{"formula": "clean InAs (110) facet", "case": "neutral Sn atom on In's site, 1.57 nm² supercell", "xc": "r²SCAN+rVV10", "Bader charge of Sn in the topmost layer [e]": 0.61, "second-layer Sn Bader charge [e]": 0.80, "net Bader charge on the Sn atom in the third atomic layer [e]": 0.79, "atoms-in-molecules charge of Sn, fourth atomic layer [e]": 0.79, "Sn Bader charge, sixth atomic layer [e]": 0.78}
{"formula": "SnF4 (001)", "case": "top Sn atom (originally bonded to 6 F) carrying 2 Br (the surface has 2 F fewer), 1.65 nm² supercell", "xc": "r²SCAN+rVV10", "remark": "a state may be metastable", "Sn Bader charge [e]": 2.46, "combined Bader charge of the ligands [e]": -0.76, "outward displacement of the Sn atom [Å]": 0.40, "shortest Sn-surface bond distance, d_min [Å]": 2.03, "number of surface bonds retained by the Sn atom": 3}
{"formula": "rhombohedral BaTiO3", "case": "Sn_{Ba}", "xc": "r2SCAN", "Bader charge on Sn for defect charge state q = +2 [e]": 2.38, "Bader charge on Sn for defect charge state q = 0 [e]": 1.45}
{"formula": "clean rutile SnO2(110) surface", "case": "top Sn atom (originally bonded to 5 O) carrying 1 dmae (the surface has 1 H on its O atoms; dmae = 2-dimethylaminoethoxide), 1.29 nm² supercell", "xc": "r²SCAN+rVV10", "remark": "a state may be metastable; sensitive to the slab's thickness", "Sn Bader charge [e]": 2.52, "combined Bader charge of the ligands [e]": -0.48, "outward displacement of the Sn atom [Å]": 0.23, "shortest Sn-surface bond distance, d_min [Å]": 2.04, "number of surface bonds retained by the Sn atom": 5}